{"formula": "KNa2TlBrCl3", "sg": "Pm", "case": "+3% biaxial strain in the (001) plane, other dimensions held", "xc": "SevenNet-0 (machine-learned potential)", "remark": "without LO-TO splitting", "top optical phonon [cm⁻¹]": 142}
{"formula": "PtCs2F2Br2", "sg": "Pmm2", "xc": "SevenNet-0 (machine-learned potential)", "bulk modulus [GPa]": 10}
{"formula": "VNbY2O8", "sg": "I-4m2", "xc": "DFT-PBEsol", "mean electron mass [electron masses]": 1.33}
{"formula": "CaFI", "sg": "P4/nmm", "xc": "AK13", "mean electronic relative permittivity": 3.122, "long-wavelength refractive index (mean over directions)": 1.767, "birefringence (extraordinary less ordinary index)": -0.150}